DFT results

indium aluminum oxide (InAlO₃) (space group R3c, no. 161), +1.5% biaxial strain in the (0001) plane
functional: PBE0@PBE
calculated band gap: 4.35 eV

vanadium molybdenum silicide (VMoSi₄) (space group Cmmm, no. 65)
functional: RPBE
remark: doubtful: it includes the strain energy of another functional's geometry
energy of formation: -0.41 eV/atom